CsW2O6 in Fd-3m | LDA | near-Fermi-level density of states (DOS, window half-width ≈ 0.4 eV): 0.501 states/eV per atom
W2Nb2S5Se3 in P3m1 | GFN1-xTB (tight binding) | near-Fermi-level density of states (DOS, window half-width ≈ 0.4 eV): 0.526 states/eV per atom
NbZrHf2O8 in Pmm2, +1.5% biaxial strain in the (001) plane, other dimensions held | PBEsol (remark: doubtful) | near-Fermi-level density of states (DOS, window half-width ≈ 0.4 eV): 0.253 states/eV per atom
SnCuAg2 in P3m1, at 6 GPa | PBEsol (remark: doubtful) | near-Fermi-level density of states (DOS, window half-width ≈ 0.4 eV): 0.330 states/eV per atom
pyrite-type PtSb2 in Pa-3 | r2SCAN | near-Fermi-level density of states (DOS, window half-width ≈ 0.4 eV): 0.129 states/eV per atom
GaAuS2 in P-6m2 | LDA | near-Fermi-level density of states (DOS, window half-width ≈ 0.4 eV): 0.403 states/eV per atom
TaNbN2 in P-6, -2.4% biaxial strain in the (0001) plane, other dimensions held | PBEsol | near-Fermi-level density of states (DOS, window half-width ≈ 0.4 eV): 0.120 states/eV per atom | average in-plane stress (σxx + σyy)/2 (tensile > 0): -19.80 GPa
Th2P2SeS in P21/m, at 4 GPa | LDA | near-Fermi-level density of states (DOS, window half-width ≈ 0.4 eV): 0.281 states/eV per atom
NbTaTiC3 in P3m1 | PBEsol | near-Fermi-level density of states (DOS, window half-width ≈ 0.4 eV): 0.317 states/eV per atom
Ge2Si9C in P3m1, +0.8% biaxial strain in the (0001) plane | PBEsol | near-Fermi-level density of states (DOS, window half-width ≈ 0.4 eV): 0.086 states/eV per atom | energy difference ΔE with respect to the unstrained lattice: 1.514 meV atom⁻¹ | average in-plane stress (σxx + σyy)/2 (tensile > 0): 1.666 GPa
ordered TiSi0.625Ge0.375 in Pm, +2% uniaxial strain along [010] | PBE | near-Fermi-level density of states (DOS, window half-width ≈ 0.4 eV): 0.700 states/eV per atom | energy difference ΔE with respect to the unstrained lattice: 2.055 meV atom⁻¹ | uniaxial tensile stress (negative in compression): 1.417 GPa
Co5Pd3Si8 in Cm | PBE | near-Fermi-level density of states (DOS, window half-width ≈ 0.4 eV): 0.337 states/eV per atom
ordered Hf0.25Ti0.75N in C2/m | LAK | near-Fermi-level density of states (DOS, window half-width ≈ 0.4 eV): 0.383 states/eV per atom
V3TiO8 in P2/m, -0.5% biaxial strain in the (001) plane | PBEsol | near-Fermi-level density of states (DOS, window half-width ≈ 0.4 eV): 0.471 states/eV per atom | spin polarisation near the Fermi level: 73.36 % | maximum site-projected spin moment: 1.128 μ_B | energy difference ΔE with respect to the unstrained lattice: 0.530 meV atom⁻¹ | average in-plane stress (σxx + σyy)/2 (tensile > 0): -1.538 GPa
V2Mo2S7Se in Pm, -3% uniaxial strain along [001] | r2SCAN+rVV10 | near-Fermi-level density of states (DOS, window half-width ≈ 0.4 eV): 0.190 states/eV per atom | spin polarisation near the Fermi level: -43.19 % | maximum site-projected spin moment: 0.926 μ_B
Au3PdSr2Ge4 in Ibam, Ibam order with 50% unlike pairs | PBEsol | near-Fermi-level density of states (DOS, window half-width ≈ 0.4 eV): 0.391 states/eV per atom | energy relative to the C222 ordering: 0.207 meV atom⁻¹
Mg4As2S in P-6m2, P-6m2 order with 50% unlike pairs | r2SCAN | near-Fermi-level density of states (DOS, window half-width ≈ 0.4 eV): 0.226 states/eV per atom
MoTa2VO8 in Cm, +0.5% biaxial strain in the (001) plane | revPBE | near-Fermi-level density of states (DOS, window half-width ≈ 0.4 eV): 0.294 states/eV per atom | spin polarisation near the Fermi level: -5.82 % | maximum site-projected spin moment: 2.005 μ_B
Re2SeMoO12 in P4mm, on the lattice of Re2WMoO12 | PBEsol (remark: doubtful) | near-Fermi-level density of states (DOS, window half-width ≈ 0.4 eV): 0.117 states/eV per atom
α-SnO in P4/nmm, started as Cmce | LDA | near-Fermi-level density of states (DOS, window half-width ≈ 0.4 eV): 0.054 states/eV per atom | arithmetic mean of the Voigt and Reuss shear moduli: 28.53 GPa | Young's modulus (Voigt–Reuss–Hill average): 70.93 GPa | C11: 101.7 GPa | C12: 86.64 GPa | C13: 17.79 GPa
Sn3In5Au3Sb in Amm2, +0.75% biaxial strain in the (001) plane | PBE | near-Fermi-level density of states (DOS, window half-width ≈ 0.4 eV): 0.423 states/eV per atom
T2-V5B2Si, +2% uniaxial strain along [110] | PBEsol | near-Fermi-level density of states (DOS, window half-width ≈ 0.4 eV): 0.490 states/eV per atom | energy difference ΔE with respect to the unstrained lattice: 5.491 meV atom⁻¹ | uniaxial tensile stress (negative in compression): 7.989 GPa
Mo2CrN3 in R-3c | r2SCAN | near-Fermi-level density of states (DOS, window half-width ≈ 0.4 eV): 0.604 states/eV per atom
MoWNb2S8 in P-6m2, +1% uniaxial strain along [11-20] | r2SCAN+rVV10 (remark: doubtful) | near-Fermi-level density of states (DOS, window half-width ≈ 0.4 eV): 0.346 states/eV per atom